| Formula | System | Method | Smallest bond length between C of the adsorbate and Mo of the surface [Å] | Smallest bond length between H of the adsorbate and Mo of the surface [Å] | d_C–H of the adsorbed species [Å] | d_C–O of the adsorbed species [Å] | d_O–H of the adsorbed species [Å] |
|---|---|---|---|---|---|---|---|
| CHOH adsorbed on N(CH3)2-precovered Mo(110) with 4.5 N(CH3)2 per nm² | in-plane cell area 1.12 nm² | rev-vdW-DF2 | 2.18 | 1.93 | 1.17 | 1.42 | 0.98 |